Simulation summary

Q: What does DFT (PBEsol) give for a (110) slab of RuFe2Ni in P4/mmm (4.2 Å film) (remark: doubtful: the cells may differ in a second way, such as a distortion that only some of them made, so their differences needn't come from the stated change)?
A: The net moment is 1.4 μB/atom.